{"formula": "Tm3InN", "sg": "Pm-3m", "case": "(100) surface", "xc": "r2SCAN meta-GGA", "remark": "on the Tm2N side of (100), next to In and Tm", "Ea(N2* dissociation, r2SCAN) [eV]": 1.99, "E_ads(dissociated N2, adjacent fragments, r2SCAN) [eV]": -5.31}
{"formula": "Sn5Ta3O12F", "sg": "P63/m, No. 176", "xc": "r2SCAN meta-GGA", "E_form [eV atom⁻¹]": -2.07}
{"formula": "Nd2Nb3Si4", "sg": "Pnma, No. 62", "xc": "r2SCAN meta-GGA", "E_form [eV atom⁻¹]": -0.78}
{"formula": "In2TeS2", "sg": "I41md, No. 109", "xc": "derived from HSE06, and from the study of self-trapping (r2SCAN+rVV10, with the carrier's self-interaction removed), with any spin-orbit correction", "calculated conduction band minimum relative to the small hole polaron level, with any spin-orbit correction to Eg [eV]": 1.98}
{"formula": "(112)-oriented Ag2CdSiO4 surface", "sg": "I-4, No. 82", "xc": "r2SCAN meta-GGA", "surface energy σ [J/m^2]": 0.80}
{"formula": "Ni5O8", "sg": "R-3m", "xc": "r2SCAN meta-GGA", "crystal density [g/cc]": 5.33, "cohesive energy Ec [eV atom⁻¹]": 4.56}
{"formula": "LaMn2GeN", "sg": "Cmcm, No. 63", "xc": "r2SCAN+rVV10, for its lowest face", "E_surf [J/m^2]": 1.35, "ionisation energy (IE) for this crystal face [eV]": 3.74}
{"formula": "Ti2Co7", "sg": "Fmmm", "xc": "r2SCAN meta-GGA", "net magnetic moment μ [μ_B/atom]": 1.05}